Q: What does r2SCAN+rVV10 give for monoclinic MnAs2S4 in C2/m (remark: without LO-TO splitting)?
A: The ω_max(Γ) is 375 1/cm.

Q: What does DFT (r2SCAN) give for monoclinic Ag3Ga(PO4)2 in C2/m (remark: has imaginary modes; without LO-TO splitting)?
A: The ω_max(Γ) is 1114 1/cm.

Q: What does r2SCAN+U give for La2Mo2O7 in Pnnm (remark: has imaginary modes; without LO-TO splitting)?
A: The ω_max(Γ) is 721 1/cm.

Task: estimate the DFT (r2SCAN) result for α-distrontium divanadate in P-1 (remark: without LO-TO splitting).
Answer: ω_max(Γ) 948 1/cm

Q: What does r2SCAN+rVV10 give for monoclinic BiScS2 (bismuth scandium sulfide) in P2/c (remark: has imaginary modes; without LO-TO splitting)?
A: The ω_max(Γ) is 347 1/cm.

Task: estimate the DFT (r2SCAN) result for orthorhombic BiMg2O2(AsO4) in Cmcm (remark: has imaginary modes; without LO-TO splitting).
Answer: ω_max(Γ) 942 1/cm

Task: estimate the r2SCAN+rVV10 result for monoclinic Al(OH)2Cl·2H2O in C2/c (remark: without LO-TO splitting).
Answer: ω_max(Γ) 3746 1/cm

Task: estimate the DFT (r2SCAN) result for hexagonal lanthanum oxytelluride in P6_3/mmc (remark: without LO-TO splitting).
Answer: ω_max(Γ) 523 1/cm

Task: estimate the DFT (r2SCAN) result for monoclinic Ag2IrF6 (silver iridium fluoride) in C2/m (remark: has imaginary modes; without LO-TO splitting).
Answer: ω_max(Γ) 571 1/cm

Q: What does r2SCAN+rVV10 give for orthorhombic BaY2Se4 (barium yttrium selenide) in Cmcm (remark: without LO-TO splitting)?
A: The ω_max(Γ) is 232 1/cm.

Task: estimate the r2SCAN+rVV10 result for trigonal Mg2TeSe in P3m1 (remark: without LO-TO splitting).
Answer: ω_max(Γ) 299 1/cm

Q: What does DFT (r2SCAN) give for AgBiF4 in P4/mmm (remark: without LO-TO splitting)?
A: The ω_max(Γ) is 372 1/cm.

Q: What does DFT (r2SCAN) give for CaHfF6 in Fm-3m (remark: without LO-TO splitting)?
A: The ω_max(Γ) is 640 1/cm.

Q: What does r2SCAN+U give for monoclinic CaWF5 (calcium tungsten fluoride) in C2/c (remark: without LO-TO splitting)?
A: The ω_max(Γ) is 605 1/cm.

Task: estimate the DFT (r2SCAN) result for orthorhombic sodium aluminum tetrafluoride in Cmcm (remark: has imaginary modes; without LO-TO splitting).
Answer: ω_max(Γ) 689 1/cm

Q: What does DFT (r2SCAN) give for β-Ca2SiO4 in P21/c (remark: without LO-TO splitting)?
A: The ω_max(Γ) is 992 1/cm.

Q: What does r2SCAN+U give for triclinic Ba2Fe(BO3)2 in P-1 (remark: without LO-TO splitting)?
A: The ω_max(Γ) is 1233 1/cm.

Task: estimate the r2SCAN+U result for monoclinic Ca2HfVO6 (calcium hafnium vanadium oxide) in P2_1/c (remark: without LO-TO splitting).
Answer: ω_max(Γ) 803 1/cm

Q: What does DFT (r2SCAN) give for orthorhombic NbNiSi (niobium nickel silicide) in Pnma (remark: without LO-TO splitting)?
A: The ω_max(Γ) is 424 1/cm.

Q: What does r2SCAN+U give for monoclinic La3Fe2O10 (lanthanum iron oxide) in C2/m (remark: without LO-TO splitting)?
A: The ω_max(Γ) is 653 1/cm.

Q: What does DFT (r2SCAN) give for cubic Sr6SnO8 (strontium tin oxide) in Fm-3m (remark: without LO-TO splitting)?
A: The ω_max(Γ) is 505 1/cm.

Task: estimate the DFT (r2SCAN) result for cubic LaInF6 (lanthanum indium fluoride) in Fm-3m (remark: has imaginary modes; without LO-TO splitting).
Answer: ω_max(Γ) 590 1/cm

Task: estimate the r2SCAN+U result for tetragonal Sr2CrF6 (strontium chromium fluoride) in P4_2/mnm (remark: has imaginary modes; without LO-TO splitting).
Answer: ω_max(Γ) 444 1/cm

Task: estimate the r2SCAN+rVV10 result for tetragonal AgCuZnSiTe4 in I-4 (remark: without LO-TO splitting).
Answer: ω_max(Γ) 345 1/cm